Simulation summary

| compound | theory | remark | breaking Ru-C bond distance at the TS [Å] | C–O distance in the transition state, forming bond [Å] | absolute value of the transition-state imaginary frequency, frozen slab [cm-1] | net Bader charge of the adsorbate at the transition state [e] | zero-point vibrational energy correction to the forward reaction barrier [eV] |
|---|---|---|---|---|---|---|---|
| the reaction Ru(CH2CHCHCH2)* + O* → Ru* + CH2CHCHCH2O* on Ru(10-15) | rev-vdW-DF2 | an earlier saddle may be higher | 3.54 | 1.96 | 329 | -0.93 | -0.01 |